Formula & Space group & Method & Magnetic moment [μB/atom] \\
\hline
rhombohedral vanadium molybdenum silicide (V3Mo3Si2) & R32, #155 & DFT (r2SCAN) & 0.00 \\
hexagonal Ba-Zn-Sn compound Ba2Zn3Sn & P6/mmm, #191 & DFT (r2SCAN) & 0.00 \\
monoclinic sodium calcium zinc arsenide (Na2CaZn3As4) & Cm, #8 & r2SCAN+rVV10 & 0.00 \\
trigonal Li-Eu-Bi compound Li3EuBi2 & P-3m1, #164 & DFT (r2SCAN) & 0.00 \\
monoclinic NaBe(CO3)(OH) & P2_1, #4 & r2SCAN+rVV10 & 0.00 \\
rhombohedral zinc chromium fluoride (ZnCrF6) & R-3, #148 & r2SCAN+U & 0.25 \\
orthorhombic cesium copper fluoride (CsCu2F7) & Cmmm, #65 & DFT (r2SCAN) & 0.00 \\
cubic sodium beryllium arsenide (NaBeAs) & F-43m, #216 & HSEsol & 0.00 \\